Computed values

clean Cu2O(111) surface, ordered monolayer of the amine C10H6F17N (R-NH2 → RNH2*, R = 1H,1H,2H,2H-perfluorodecyl)
functional: r2SCAN+rVV10 on rev-vdW-DF2 geometries
remark: not checked against measurements; a non-stoichiometric surface may be more stable; a small difference, which magnifies errors; at one density or more, includes a rearrangement of the surface
incremental reaction energy per added molecule (2.15 → 3.23 nm⁻², negative if exothermic): -2.6 eV

(001) face of bare monoclinic WO3, ordered monolayer of the alcohol C18H38O (R-OH → RO* + H*, R = octadecyl, H* on a surface anion)
functional: optB88-vdW on rev-vdW-DF2 geometries
remark: not checked against measurements; a small difference, which magnifies errors; at one density or more, protons moved, so the layer isn't quite the equation's product
incremental reaction energy per added molecule (1.84 → 3.69 nm⁻², negative if exothermic): -3.5 eV

clean TiN(100), inhibitor layer of acetylacetone (enol) (bound by Hacac → C5H7O2* + ½ H2), cell footprint 1.78 nm²
functional: RPBE//r2SCAN+rVV10
remark: r2SCAN+rVV10 missed its lab check on layers' densities and losses; its electronic state is in doubt
ΔE_rxn per added molecule, 3.4 → 3.9 nm⁻²: 2.38 eV

clean Cu(100), ordered monolayer of the phosphonic acid C4H11O3P (R-PO(OH)2 → RPO3H* + ½ H2, R = butyl)
functional: optB88-vdW on rev-vdW-DF2 geometries
remark: not checked against measurements; a small difference, which magnifies errors; at one density or more, a proton has passed between the heads, so the equation gives their average form
incremental reaction energy per added molecule (4.51 → 5.26 nm⁻², negative if exothermic): -2.1 eV

hydroxylated α-Al2O3(0001) slab with 15.3 bridging OH per nm² of surface, ordered monolayer of the silanetriol C10H7F17O3Si (O-H* + R-Si(OH)3 → O-Si(OH)2R* + H2O, R = 1H,1H,2H,2H-perfluorodecyl)
functional: rev-vdW-DF2
remark: not checked against measurements; the silanes aren't cross-linked; a small difference, which magnifies errors
incremental reaction energy per added molecule (2.56 → 3.41 nm⁻², negative if exothermic): -0.8 eV

amorphous SiO2 surface with an OH density of 4.1 nm⁻², inhibitor layer of 1,2,4-triazole (bound by triazole + OH* → C2H2N3* + H2O), cell footprint 1.45 nm²
functional: rev-vdW-DF2//r2SCAN+rVV10
remark: r2SCAN+rVV10 missed its lab check on layers' densities and losses; one patch of a glass that a learned potential made; the slab has a lower form; this layer may not form
ΔE_rxn per added molecule, 0 → 0.7 nm⁻²: 0.05 eV
ΔE_rxn per added molecule, 0.7 → 1.4 nm⁻²: 0.64 eV
ΔE_rxn per added molecule, 1.4 → 2.1 nm⁻²: 0.32 eV
ΔE_rxn per added molecule, 2.1 → 2.8 nm⁻²: 0.64 eV

clean Mo(110), inhibitor layer of CF3COOH (bound by CF3COOH → C2OF3* + O* + ½ H2), cell footprint 1.54 nm²
functional: rev-vdW-DF2//r2SCAN+rVV10
remark: r2SCAN+rVV10 missed its lab check on layers' densities and losses; the first product reacted further
ΔE_rxn per added molecule, 0 → 0.7 nm⁻²: -4.08 eV
ΔE_rxn per added molecule, 0.7 → 1.3 nm⁻²: -4.12 eV
ΔE_rxn per added molecule, 1.3 → 2 nm⁻²: -3.81 eV
ΔE_rxn per added molecule, 2 → 2.6 nm⁻²: -3.20 eV
ΔE_rxn per added molecule, 2.6 → 3.3 nm⁻²: -3.31 eV
ΔE_rxn per added molecule, 3.3 → 3.9 nm⁻²: -2.40 eV

bare monoclinic HfO2(001), ordered monolayer of the alcohol C12H26O (R-OH → RO* + H*, R = dodecyl, H* on a surface anion)
functional: BEEF-vdW on rev-vdW-DF2 geometries
remark: not checked against measurements; a small difference, which magnifies errors; at one density or more, includes a rearrangement of the surface
incremental reaction energy per added molecule (2.53 → 3.79 nm⁻², negative if exothermic): -1.8 eV

clean Ru(0001), inhibitor layer of isopropanol (bound by iPrOH → C3H7O* + ½ H2), cell footprint 1.57 nm²
functional: r2SCAN+rVV10
remark: this method missed its lab check on layers' densities and losses
ΔE_rxn per added molecule, 0 → 0.6 nm⁻²: -1.24 eV
ΔE_rxn per added molecule, 0.6 → 1.3 nm⁻²: -1.24 eV
ΔE_rxn per added molecule, 1.3 → 1.9 nm⁻²: -1.20 eV
ΔE_rxn per added molecule, 1.9 → 2.5 nm⁻²: -1.21 eV
ΔE_rxn per added molecule, 2.5 → 3.2 nm⁻²: -1.03 eV
ΔE_rxn per added molecule, 3.2 → 3.8 nm⁻²: -0.86 eV

bare wurtzite ZnO(10-10), ordered monolayer of the thiol C18H38S (R-SH → RS* + H*, R = octadecyl, H* on a surface anion)
functional: optB88-vdW on rev-vdW-DF2 geometries
remark: not checked against measurements; a small difference, which magnifies errors
incremental reaction energy per added molecule (2.98 → 3.98 nm⁻², negative if exothermic): -3.9 eV
incremental reaction energy per added molecule (3.98 → 4.47 nm⁻², negative if exothermic): -2.9 eV

clean Ta(110), ordered monolayer of the phosphonic acid C18H39O3P (R-PO(OH)2 → RPO3H* + ½ H2, R = octadecyl)
functional: r2SCAN+rVV10 on rev-vdW-DF2 geometries
remark: not checked against measurements; a small difference, which magnifies errors
incremental reaction energy per added molecule (3.72 → 4.35 nm⁻², negative if exothermic): -3.3 eV
incremental reaction energy per added molecule (4.35 → 5.21 nm⁻², negative if exothermic): -4.5 eV

clean W(110), ordered monolayer of the carboxylic acid C13H26O2 (R-COOH → RCOO* + ½ H2, R = dodecyl)
functional: r2SCAN+rVV10 on rev-vdW-DF2 geometries
remark: not checked against measurements; a small difference, which magnifies errors
incremental reaction energy per added molecule (4.04 → 4.72 nm⁻², negative if exothermic): -3.5 eV